At the PBE level, LaIn3 in Pm-3m shows a DOS near EF (about ±0.2 eV) of 0.525 states/eV per atom.